First-principles data

At the BEEF-vdW level, IrRhAl2 (Cmme) shows a ΔH_f of -0.74 eV per atom.

According to DFT-PBEsol, ZnRh2NiC (#123) has a ΔH_f of -0.13 eV per atom.